First-principles data

At the PBEsol on r2SCAN+rVV10 geometries level, a shorted capacitor of wurtzite Al0.67Sc0.33N (0001) on Ti-ended TiN(111) and under W(110) (8 cation planes thick, ordered alloy with zigzag chains of the rarer cation, rock-salt TiN and bcc W strained to fit the film, abrupt single-domain model) (remark: not checked against measurements; the bottom electrode is strained by up to 5.6%; such voltages were far off in lab checks, mostly with the wrong sign) shows a built-in voltage (Φ_Bn,top − Φ_Bn,bottom)/q at D = 0 of 0.01 V.
According to RPBE on r2SCAN+rVV10 geometries, a shorted MIM capacitor with a wurtzite Al0.67Sc0.33N(0001) dielectric and Pt(111) electrodes (8 cation planes thick, ordered alloy with zigzag chains of the rarer cation, fcc Pt strained to fit the film, abrupt single-domain model, with Hf in place of all the outermost cations at its top interface) (remark: not checked against measurements; such voltages were far off in lab checks, mostly with the wrong sign) has a built-in voltage (Φ_Bn,top − Φ_Bn,bottom)/q at D = 0 of -0.01 V.